DFT results

ordered Sc0.25In0.5Ga0.25N [C2/m, no. 12]; DFT (PBEsol); atomic volume: 11.5 A^3/atom